hexagonal Cs3O (tricesium monoxide) in P6_3/mcm by r2SCAN+rVV10 → calculated band gap Eg 0.00 eV
hexagonal ordered ZrBr0.5Cl1.5 in P-6m2 by HSE → calculated band gap Eg 1.01 eV
hexagonal La3Pd5 in P-62m by r²SCAN → calculated band gap Eg 0.00 eV
triclinic Ca2AgZnF8 in P-1 by HSE → calculated band gap Eg 3.04 eV
monoclinic K2LaNpS4 in P2/m by r2SCAN+rVV10 → calculated band gap Eg 0.98 eV
henmilite (Ca2Cu[B(OH)4]2(OH)4) by HSE → calculated band gap Eg 4.40 eV
tetragonal La5As4Se in I4/mmm by r2SCAN+rVV10 → calculated band gap Eg 0.00 eV
rhombohedral PdTcF6 in R-3 by HSE → calculated band gap Eg 3.38 eV
orthorhombic LaScTe3 in Pnma by r2SCAN+rVV10 → calculated band gap Eg 0.06 eV
tetragonal neodymium vanadate by HSE (remark: 4f levels left out) → calculated band gap Eg 4.52 eV; vs experimental value: optical gap 3.72 eV (zircon, single crystal, 298 K, UV-vis absorption)
monoclinic SbP5 in Cm by HSE → calculated band gap Eg 1.03 eV
cubic V3Al2N in P4_132 by r²SCAN → calculated band gap Eg 0.00 eV
rhombohedral Ra3Yb4O9 in R32 by HSE → calculated band gap Eg 4.25 eV
tetragonal La2Rh2Cd in P4/mbm by r²SCAN → calculated band gap Eg 0.00 eV
triclinic C17H17BrO3 in P-1 by HSE → calculated band gap Eg 4.58 eV
orthorhombic K2CdTe2 in Ibam by HSE → calculated band gap Eg 2.74 eV